Formula & Space group & Case & Method & Work function φ [eV] \\
\hline
Cu$_{4}$Pt(110) slab & I4/m, tetragonal & Cu termination above Cu and Pt & r²SCAN & 4.41 \\
(1 1 1)-oriented L21 TbAg₂In surface & - & top layer half a layer of Ag, then In & r²SCAN & 4.10 \\
SrCdGe & Pnma & (100) surface, ending in Sr over Cd & r²SCAN & 1.80 \\
Fe$_{5}$Ga$_{3}$(110) slab & Cmmm, orthorhombic & a half layer of FeGa termination above FeGa and 2 Fe & r²SCAN & 4.50 \\